Simulation summary

calcium strontium magnesium silicide Ca$_{2}$SrMgSi$_{2}$ (space group P2$_{1}$/c), 2:2 superlattice by DFT (PBE) => enthalpy of formation -0.38 eV atom⁻¹
indium sulfide InS, freestanding sheet, bilayer, parallel stacking, S over S by optB88-vdW => theoretical electronic band gap 1.43 eV
ordered Hf$_{0.5}$Zr$_{0.5}$SnO$_{4}$ (space group C222) by SevenNet-l3i5+D3(BJ) (machine-learned potential) => volume per atom 14.2 Å³ per atom
BaNi2AsP (space group Cmme), 2 + 2 superlattice by WC (remark: doubtful: it includes the strain energy of another functional's geometry) => enthalpy of formation -0.74 eV atom⁻¹
PbSiTi$_{2}$ (space group Pmmm) by DFT-LDA (remark: doubtful: the cell's symmetry or starting geometry may have kept it from a lower structure) => D(E) averaged from about 0.4 eV below to about 0.4 eV above E$_{F}$ 0.709 states/eV per atom
intermetallic AlZnFe$_{2}$Co$_{4}$ (space group P4/mmm), 1:1 superlattice by DFT (PBEsol) => enthalpy of formation -0.16 eV atom⁻¹
manganese sulfide MnS$_{2}$, freestanding sheet, 2L, θ = 180°, S atop S by PBE+D3(BJ) => D(E) averaged from about 0.2 eV below to about 0.2 eV above E$_{F}$ 0.326 states/eV per atom, spin polarization near the Fermi level -19.70 %, highest spin moment of any atom 2.655 μ_B, interlayer binding energy of the bilayer 0.250 J/m^2
ordered In$_{0.5}$Ga$_{0.5}$S$_{0.5}$Se$_{0.5}$, freestanding sheet, parallel-stacked bilayer, Se on top of S by r2SCAN meta-GGA (remark: doubtful) => EA 4.80 eV
S$_{2}$Se$_{2}$TaW (space group P$\bar{6}$m2), 2:2 superlattice by DFT-LDA (remark: doubtful) => D(E) averaged from about 0.4 eV below to about 0.4 eV above E$_{F}$ 0.387 states/eV per atom
Be$_{2}$CoFe$_{2}$NiSi$_{2}$ (space group P$\bar{4}$m2), 2:2 superlattice by DFT (PBEsol) => crystallographic density D$_{x}$ 6.658 g/cc, average nearest-neighbor distance 2.292 Å, cell length a 3.771 Å, lattice constant c 10.65 Å, mean Co–neighbor distance (8 nearest neighbors) 2.293 Å, mean Ni–neighbor distance (8 nearest neighbors) 2.324 Å
indium selenide InSe, freestanding sheet, 2L, θ = 180°, Se atop In by DFT-LDA => ionization potential (IP) 5.74 eV
intermetallic BaAl$_{4}$ (space group I4/mmm) by DFT (PBEsol) => cell length a 4.519 Å, lattice constant c 11.22 Å, crystallographic density D$_{x}$ 3.554 g/cc, average nearest-neighbor distance 2.834 Å, mean Al–neighbor distance (4 nearest neighbors) 2.694 Å [lab value: a = 4.54, c = 11.16 Å (body-centred tetragonal), density 3.54 g/cm³ (X-ray density)]
2H-CuInO2 (space group P63/mmc) by HSE06 hybrid DFT => theoretical electronic band gap 1.51 eV
yttrium scandium oxide YScO$_{3}$ (space group P6$_{3}$/mmc) by DFT (PBE) => electron effective mass m* 0.93 m_0
ordered TiTa$_{0.5}$Nb$_{0.5}$Ru$_{2}$ (space group P4/mmm), 1:1 superlattice by DFT (PBE) => volume per atom 15.3 Å³ per atom
intermetallic LaThAg$_{4}$ (space group P6/mmm), 1:1 superlattice by r2SCAN+D3(BJ) => D(E) averaged from about 0.4 eV below to about 0.4 eV above E$_{F}$ 0.743 states/eV per atom